near-interface oxygen vacancy in a-La2O3/a-SiO2, 3.1 Å from interface 1 in a-La2O3, coordinated by 4 La by HISS (remark: one site in one model; the glass itself may hold the carrier; the same calculation in HSE06 missed its lab check) => transition level above valence band of amorphous La2O3 (+1/0) 4.65 eV